DFT results

tetragonal Ge<sub>2</sub>La<sub>2</sub>Pd<sub>5</sub> (P4/mmm, no. 123) was studied in r2SCAN, where its interband contribution to ε<sub>2</sub> at 3 eV equals 10 and its interband contribution to ε<sub>2</sub> at 5 eV equals 9.7. trigonal ordered PtSb<sub>0.5</sub>As<sub>0.5</sub> (P3m1, no. 156) was studied in r2SCAN, where its interband contribution to ε<sub>2</sub> at 3 eV equals 9.2 and its interband contribution to ε<sub>2</sub> at 5 eV equals 6.4. Within r2SCAN, rhombohedral BNi<sub>6</sub>Y<sub>2</sub> (R-3m, no. 166) is found to have an interband contribution to ε<sub>2</sub> at 0.5 eV of 77, an interband contribution to ε<sub>2</sub> at 0.75 eV of 37, an interband contribution to ε<sub>2</sub> at 1 eV of 31, an interband contribution to ε<sub>2</sub> at 1.25 eV of 27, an interband contribution to ε<sub>2</sub> at 1.5 eV of 28 and an interband contribution to ε<sub>2</sub> at 2 eV of 27. tetragonal AgCu<sub>3</sub>Sc<sub>2</sub> (P4mm, no. 99) was studied in r2SCAN, where its interband contribution to ε<sub>2</sub> at 3 eV equals 9.9 and its interband contribution to ε<sub>2</sub> at 5 eV equals 9.0. monoclinic Au<sub>2</sub>Cu<sub>3</sub>Si (Cm, no. 8) was studied in r2SCAN, where its interband contribution to ε<sub>2</sub> at 3 eV equals 9.5 and its interband contribution to ε<sub>2</sub> at 5 eV equals 6.4. CoRh4Zn2Sn (P4/mmm) was studied in r2SCAN, where its interband contribution to ε<sub>2</sub> at 0.5 eV equals 31, its interband contribution to ε<sub>2</sub> at 0.75 eV equals 31, its interband contribution to ε<sub>2</sub> at 1 eV equals 37, its interband contribution to ε<sub>2</sub> at 1.25 eV equals 32, its interband contribution to ε<sub>2</sub> at 1.5 eV equals 27 and its interband contribution to ε<sub>2</sub> at 2 eV equals 25. tetragonal Eu<sub>3</sub>N<sub>6</sub>Ta<sub>2</sub> (I4/mmm, no. 139) was studied in r2SCAN, where its interband contribution to ε<sub>2</sub> at 0.5 eV equals 14, its interband contribution to ε<sub>2</sub> at 0.75 eV equals 3.0, its interband contribution to ε<sub>2</sub> at 1 eV equals 3.3, its interband contribution to ε<sub>2</sub> at 1.25 eV equals 2.5, its interband contribution to ε<sub>2</sub> at 1.5 eV equals 3.7 and its interband contribution to ε<sub>2</sub> at 2 eV equals 3.6. monoclinic Ir<sub>4</sub>Ni<sub>3</sub>W<sub>2</sub> (C2/m, no. 12) was studied in r2SCAN, where its interband contribution to ε<sub>2</sub> at 3 eV equals 31 and its interband contribution to ε<sub>2</sub> at 5 eV equals 10. rhombohedral La<sub>3</sub>Pt<sub>2</sub> (R-3, no. 148) was studied in r2SCAN, where its interband contribution to ε<sub>2</sub> at 0.5 eV equals 101, its interband contribution to ε<sub>2</sub> at 0.75 eV equals 59, its interband contribution to ε<sub>2</sub> at 1 eV equals 43, its interband contribution to ε<sub>2</sub> at 1.25 eV equals 34, its interband contribution to ε<sub>2</sub> at 1.5 eV equals 26 and its interband contribution to ε<sub>2</sub> at 2 eV equals 13. hexagonal Al<sub>2</sub>Au<sub>4</sub>Mg (P6<sub>3</sub>/mmc, no. 194) was studied in r2SCAN, where its interband contribution to ε<sub>2</sub> at 0.5 eV equals 47, its interband contribution to ε<sub>2</sub> at 0.75 eV equals 33, its interband contribution to ε<sub>2</sub> at 1 eV equals 43, its interband contribution to ε<sub>2</sub> at 1.25 eV equals 54, its interband contribution to ε<sub>2</sub> at 1.5 eV equals 44 and its interband contribution to ε<sub>2</sub> at 2 eV equals 29. tetragonal IrMgNiSn (I-4m2, no. 119) was studied in r2SCAN, where its interband contribution to ε<sub>2</sub> at 0.5 eV equals 32, its interband contribution to ε<sub>2</sub> at 0.75 eV equals 39, its interband contribution to ε<sub>2</sub> at 1 eV equals 23, its interband contribution to ε<sub>2</sub> at 1.25 eV equals 18, its interband contribution to ε<sub>2</sub> at 1.5 eV equals 16 and its interband contribution to ε<sub>2</sub> at 2 eV equals 15. rhombohedral La<sub>8</sub>P<sub>3</sub>STe<sub>4</sub> (R-3m, no. 166) was studied in r2SCAN+rVV10, where its interband contribution to ε<sub>2</sub> at 0.5 eV equals 35, its interband contribution to ε<sub>2</sub> at 0.75 eV equals 9.1, its interband contribution to ε<sub>2</sub> at 1 eV equals 15, its interband contribution to ε<sub>2</sub> at 1.25 eV equals 6.0, its interband contribution to ε<sub>2</sub> at 1.5 eV equals 2.9 and its interband contribution to ε<sub>2</sub> at 2 eV equals 1.7.